First-principles data

When Ir on Ti's site in rutile TiO2 in P42/mnm (net spin 3 μB at charge +2 and 2 μB at charge +1) is calculated with DD-r2SCAN (remark: depends on the cell's size; such barriers missed their lab check, and real ones can be far lower), the electron capture barrier from Marcus theory (initial charge state +2) is 0.73 eV.
When a F<sub>C</sub> center in beta-carborundum (M<sub>tot</sub> = 0 μ_B at q = +3, M<sub>tot</sub> = 1 μ_B at q = +2) is calculated with DD-r2SCAN (remark: such barriers missed their lab check, and real ones can be far lower), the electron capture barrier from Marcus theory (initial charge state +3) is 1.60 eV, the classical barrier for hole capture at charge state +2 (configuration-coordinate diagram) is 0.92 eV and the activation barrier for capture of a hole at charge +2, Marcus model is 1.53 eV.
We ran DD-r2SCAN on interstitial Al in α-Al2O3 in R-3c (net spin 1 μB at charge +2 and 0 μB at charge +1) (remark: one charge is never the lowest (negative U); such barriers missed their lab check, and real ones can be far lower) and found that its electron capture barrier from Marcus theory (initial charge state +2) is 0.06 eV.
We ran DD-r2SCAN on a Sb<sub>La</sub> center in A-lanthanum sesquioxide (total magnetic moment 0 μB for q = +2 and 1 μB for q = +1, metastable configuration at q = +2) (remark: one charge is never the lowest (negative U); such barriers missed their lab check, and real ones can be far lower) and found that its electron capture barrier from Marcus theory (initial charge state +2) is 0.75 eV.
When a Re<sub>Ti</sub> center in tetragonal strontium titanium trioxide in I4/mcm (M<sub>tot</sub> = 0 μ_B at q = +3, M<sub>tot</sub> = 1 μ_B at q = +2) is calculated with HISS (remark: depends on the cell's size; may include a distortion of the host itself; such barriers missed their lab check, and real ones can be far lower), the electron capture barrier from Marcus theory (initial charge state +3) is 0.13 eV, the classical barrier for hole capture at charge state +2 (configuration-coordinate diagram) is 0.37 eV and the activation barrier for capture of a hole at charge +2, Marcus model is 0.35 eV.
We ran HSE06 on a Ni<sub>Zr</sub> center in monoclinic zirconium(IV) oxide (M<sub>tot</sub> = 2 μ_B at q = -2, M<sub>tot</sub> = 1 μ_B at q = -3) (remark: the carrier changes its orbital on the way; one vibration describes it poorly; from an extrapolated curve; such barriers missed their lab check, and real ones can be far lower) and found that its electron capture barrier from Marcus theory (initial charge state -2) is 0.30 eV.
We ran DD-r2SCAN on the (La<sub>Zr</sub>–v<sub>O</sub>) defect complex in hafnium zirconate in Pc (1Hf+2Zr-coordinated O site (mean 2.11 Å), net spin polarization 0 μB in the +1 charge state and 1 μB in the 0 charge state) (remark: the host also self-traps holes; such barriers missed their lab check, and real ones can be far lower) and found that its activation barrier for capture of a hole at charge 0, Marcus model is 2.12 eV.
When the (C<sub>Si</sub>–v<sub>O</sub>) defect complex in low quartz (silicon(IV) oxide) (total magnetic moment 1 μB for q = +1 and 0 μB for q = 0, metastable configuration at q = +1) is calculated with HISS (remark: one charge is never the lowest (negative U); one vibration describes it poorly; such barriers missed their lab check, and real ones can be far lower), the activation barrier for capture of a hole at charge 0, Marcus model is 0.01 eV.